DFT results

## Mg2RhIrO8 [Cmmm]
r²SCAN results
DOS at the Fermi level: 0.064 per eV per atom

## YNi2Cu [R-3m]
r²SCAN results
DOS at the Fermi level: 0.47 per eV per atom

## Pt6CuGa [Fm-3m]
r²SCAN results
DOS at the Fermi level: 0.99 per eV per atom

## CrIr5 [P-62m]
r²SCAN results
DOS at the Fermi level: 0.85 per eV per atom